Computed values

* Zr4Al3 [P6/mmm, #191], 0.2 at.% excess Zr: RPBE + dilute-defect thermodynamics (remark: the same calculation in r2SCAN missed its lab check on diffusion in compounds) Ea,eff for V_Zr-mediated diffusion along [001] at 300 °C (formation + migration) 2.90 eV